DFT results

| Crystal | Symmetry | Case | Functional | Remark | Result |
|---|---|---|---|---|---|
| ordered Hg0.4Zn0.6Te | #119 | +3% (001) biaxial strain | Stillinger-Weber (force field) | - | strain energy 10.89 meV/atom; average in-plane normal stress (+ tensile, − compressive) 1.887 GPa |
| Ni3HgAl2 | #123 | fixed Ni3ZnAl2 cell | r2SCAN meta-GGA | - | average DOS within approximately ±0.2 eV of the Fermi level 0.409 states/eV per atom |
| LaNi2N4 | #88 | - | GGA-PBEsol | - | calculated E_gap 0.00 eV |
| Mg4SSe3 | Amm2 | +3.6% biaxial strain in the (001) plane | HSE06 hybrid DFT | - | conduction-band effective mass 0.22 m0 |
| MgCoIrSn | F-43m | -3% biaxial strain in the (110) plane | GGA-PBEsol | - | average volume per atom 14.3 Å³ per atom |
| NaLiRaSnSe4 | #82 | -0.8% (001) biaxial strain | r2SCAN meta-GGA | - | average volume per atom 29.2 Å³ per atom |
| CrPd5Cu2 | I4/mmm | - | WC | not the ground state | average DOS within approximately ±0.2 eV of the Fermi level 1.058 states/eV per atom; spin polarization around the Fermi energy 41.29 %; largest local spin magnetic moment μ_spin 2.742 μB |
| MnFe6Pt | #25 | - | GGA-PBEsol | - | magnetic moment 2.11 μB per atom |